- β-ZrF4 (-111) surface, reaction Zr* + 4 F* + 4 Al(CH3)3(g) → Zr vacancy + Zr(CH3)4(g) + 4 AlF(CH3)2(g) at a top Zr atom (originally bonded to 6 F), in-plane supercell area: 1.80 nm2: r2SCAN+rVV10 (remark: this method missed its lab check on which materials etch) overall reaction energy per atom removed 4.07 eV
- fluorinated (110)-oriented rutile SnO2 with a surface fluorine concentration of 9.3 atoms nm⁻², reaction Sn* + 4 F* + 3 H2(g) → Sn vacancy + SnH3F(g) + 3 HF(g) at a top Sn atom (originally bonded to 5 O and 1 F), in-plane supercell area: 1.29 nm2: HSE06-D3(BJ)//r2SCAN+rVV10 (remark: r2SCAN+rVV10 missed its lab check on which materials etch; sensitive to the slab's thickness) overall reaction energy per atom removed 6.26 eV
- β-ZrF4(100), reaction Zr* + 4 F* + 2 HBr(g) → Zr vacancy + ZrF2Br2(g) + 2 HF(g) at a top Zr atom (originally bonded to 6 F), 1.54 nm² cell: r2SCAN+rVV10 (remark: this method missed its lab check on which materials etch) overall reaction energy per atom removed 3.81 eV
- fluorinated α-Al2O3(0001) with 10.2×10¹⁴ F/cm², reaction Al* + 3 F* + 3 Sn(acac)2(g) → Al vacancy + Al(acac)3(g) + 3 SnF(acac)(g) at a top Al atom (originally bonded to 3 F and 3 O), surface: rebuilt, cell area: 1.37 nm²: rev-vdW-DF2//r2SCAN+rVV10 (remark: r2SCAN+rVV10 missed its lab check on which materials etch; the starting site has a lower form; the surface has many rebuilt forms, and lower ones may exist) overall reaction energy per atom removed 2.34 eV
- NiCl2(10-14), reaction Ni* + 2 Cl* + PEt3(g) → Ni vacancy + NiCl2(PEt3)(g) at a top Ni atom (originally bonded to 5 Cl), in-plane supercell area: 1.44 nm2: rev-vdW-DF2//r2SCAN+rVV10 (remark: not checked against measurements; a structure isn't fully relaxed; another spin state is close in energy; its electronic state is in doubt) overall reaction energy per atom removed 0.70 eV
- MgCl2(10-14), reaction Mg* + 2 Cl* + 2 PMe3(g) → Mg vacancy + MgCl2(PMe3)2(g) at a top Mg atom (originally bonded to 5 Cl), 1.56 nm² cell: HSE06-D3(BJ)//r2SCAN+rVV10 (remark: not checked against measurements) overall reaction energy per atom removed 1.23 eV
- fluorinated (-111) facet of m-ZrO2 carrying 18.0 F per square nanometre, reaction Zr* + 4 F* + Sn(acac)2(g) → Zr vacancy + ZrF3(acac)(g) + SnF(acac)(g) at a top Zr atom (originally bonded to already come out onto the surface, 6.4 Å from its site, and has 6 F), surface: rebuilt, cell area: 1.33 nm²: RPBE//r2SCAN+rVV10 (remark: r2SCAN+rVV10 missed its lab check on which materials etch; the surface has many rebuilt forms, and lower ones may exist; the surface is metastable, as it has a lower form) overall reaction energy per atom removed 0.44 eV
- fluorinated bixbyite In2O3(111), with 3.4 F per nm², reaction In* + 3 F* + HNMe2(g) → In vacancy + InF2(NMe2)(g) + HF(g) at a top In atom (originally bonded to 3 O and 3 F), 1.78 nm² cell: RPBE//r2SCAN+rVV10 (remark: r2SCAN+rVV10 missed its lab check on which materials etch) overall reaction energy per atom removed 4.32 eV
- crystalline InF3 (R-3c), etch reaction InF3(s) + 2 Hacac(g) → InF(acac)2(g) + 2 HF(g): RPBE//r2SCAN+rVV10 (remark: only r2SCAN+rVV10 has a lab check's verdict) overall reaction energy per atom removed 1.26 eV
- crystalline CoCl2 (R-3m), etch reaction CoCl2(s) + PEt3(g) → CoCl2(PEt3)(g): ωB97M-V//r2SCAN+rVV10 (remark: only r2SCAN+rVV10 has a lab check's verdict; another spin state is close in energy) overall reaction energy per atom removed 0.94 eV
- HfF4(100), reaction Hf* + 4 F* + Zn(C2H5)2(g) → Hf vacancy + HfF3(C2H5)(g) + ZnF(C2H5)(g) at a top Hf atom (originally bonded to 6 F), in-plane supercell area: 1.52 nm2: RPBE//r2SCAN+rVV10 (remark: r2SCAN+rVV10 missed its lab check on which materials etch) overall reaction energy per atom removed 1.84 eV
- ZnF2(110), reaction Zn* + 2 F* + NH3(g) → Zn vacancy + ZnF2(NH3)(g) at a top Zn atom (originally bonded to 5 F), in-plane supercell area: 1.65 nm2: ωB97M-V//r2SCAN+rVV10 (remark: not checked against measurements) overall reaction energy per atom removed 2.92 eV